Compound; Symmetry; Functional; Average volume of tungsten atoms by Bader partitioning [Å³]; Average volume of chromium atoms by Bader partitioning [Å³]; Average volume of aluminum atoms by Bader partitioning [Å³]
tetragonal Al2 Cr1 W1; P4mm; r2SCAN; 22.0; 13.2; 10.6